formula; symmetry; case; method; strain energy per atom [meV per atom]; avg. in-plane stress (+ = tension) [GPa]
Pb2SeTe; R-3m; biaxial ε∥ = -0.5%, (0001) plane; r2SCAN; 0.350; -0.346